diffusive transport of manganese along the Σ3[1-10](112) symmetric tilt GB in molybdenum (bcc) | r2SCAN (remark: this method missed its lab check) | segregation energy, E_seg, with respect to the most stable bulk site in Mo (negative for attraction): -0.08 eV
the gas-phase dissociative ionization e⁻ + SiH3(NsBu2) → SiH3⁺ + NsBu2 + 2 e⁻ | CCSD(T)//ωB97X-D3(BJ) (remark: not checked against measurements) | thermochemical threshold at 0 K: 11.81 eV